Simulation summary

## Pb₂FeTaO₆ (Fm3̄m), neutral vacancy on the lead sublattice, 40-site supercell
AM05 results
remark: not the ground state
total spin moment per cell: 18 Bohr magnetons
maximum site-projected spin moment: 3.660 Bohr magnetons

## BaSrTi₂O₆ (P4mm), oxygen-site phosphorus (site 2 of 4), 1 of 24 replaced
DFT-PBEsol results
total spin moment per cell: 1 Bohr magnetons
maximum site-projected spin moment: 0.300 Bohr magnetons

## WMoS₂Te₂ (P6̄m2), neutral molybdenum on the tellurium site, (0001) biaxial strain ε = -1.6% (indexed on the ordered crystal's axes), 24 atoms per cell
rVV10 results
remark: doubtful: the moment doesn't fit the electron count, so bands are partly filled on this k-mesh
total spin moment per cell: 0.624 Bohr magnetons
maximum site-projected spin moment: 0.147 Bohr magnetons

## MgZn4O5 (R3m), N substituting for O (site 4 of 5), 6.67% N
DFT-r2SCAN results
total spin moment per cell: 1 Bohr magnetons
maximum site-projected spin moment: 0.485 Bohr magnetons

## SnGe₂SiO₈ (Imm2), neutral vacancy on the germanium sublattice (site 2 of 2), 36-site supercell
DFT-r2SCAN results
total spin moment per cell: 4 Bohr magnetons

## YSc₂AlN₄ (R3m), neutral vacancy on the scandium sublattice (site 2 of 2), 32-site supercell
DFT (LDA) results
remark: doubtful
total spin moment per cell: 0.239 Bohr magnetons
maximum site-projected spin moment: 0.052 Bohr magnetons

## Cd2SSe (P3m1), As substituting for S (site 2 of 2), 12.5% As
DFT-PBEsol results
remark: doubtful: the moment doesn't fit the electron count, so bands are partly filled on this k-mesh
total spin moment per cell: 0.557 Bohr magnetons
maximum site-projected spin moment: 0.124 Bohr magnetons

## NaLiNb2O6 (R3), neutral Li-on-Nb antisite (site 1 of 2), 40-atom cell
DFT-PBEsol results
total spin moment per cell: 4 Bohr magnetons
maximum site-projected spin moment: 0.663 Bohr magnetons

## HfWTi2O8 (Cmm2), neutral Ti vacancy (site 1 of 2), 24-atom cell
DFT-PBEsol results
total spin moment per cell: 0.002 Bohr magnetons
maximum site-projected spin moment: 0.000 Bohr magnetons

## Al₃InO₆ (R3), neutral interstitial aluminum, 40-site supercell
DFT-PBE results
remark: doubtful
total spin moment per cell: 0.330 Bohr magnetons
maximum site-projected spin moment: 0.039 Bohr magnetons

## TiGe3O8 (C2/m), N substituting for O (site 2 of 3), 12.5% N
PBE+U results
total spin moment per cell: 1 Bohr magnetons
maximum site-projected spin moment: 0.584 Bohr magnetons

## CuCr₄AlTe₈ (I4̄m2), tellurium-site antimony (next to 1 Al and 3 Cr), 1 of 16 replaced
AM05+U results
remark: doubtful: the moment doesn't fit the electron count, so bands are partly filled on this k-mesh
total spin moment per cell: 23.72 Bohr magnetons
maximum site-projected spin moment: 3.381 Bohr magnetons

## In4TeSe2S (P3m1), neutral In vacancy (site 3 of 4), 32-atom cell
vdW-DF2 results
remark: doubtful
total spin moment per cell: 0.492 Bohr magnetons
maximum site-projected spin moment: 0.059 Bohr magnetons

## GeCrTe₃, chromium-site vanadium in a sheet, 25% V doping
DFT-PBEsol results
total spin moment per cell: 11 Bohr magnetons
maximum site-projected spin moment: 2.885 Bohr magnetons

## SrCaSi (Pnma), silicon-site arsenic, 25% As doping
DFT-r2SCAN results
remark: doubtful
total spin moment per cell: 0.008 Bohr magnetons
maximum site-projected spin moment: 0.000 Bohr magnetons

## AlGa2P3 (I-4m2), neutral Al vacancy, 30-atom cell
DFT-r2SCAN results
remark: doubtful: the moment doesn't fit the electron count, so bands are partly filled on this k-mesh
total spin moment per cell: 2.787 Bohr magnetons
maximum site-projected spin moment: 0.210 Bohr magnetons